Calculated properties

crystal  symmetry  functional  result
CdPd3  Pm-3m, No. 221  DFT (LDA)  volume 15.0 Å³/atom
PbIr7  Fm-3m, No. 225  DFT-HSE06  calculated energy gap 0.00 eV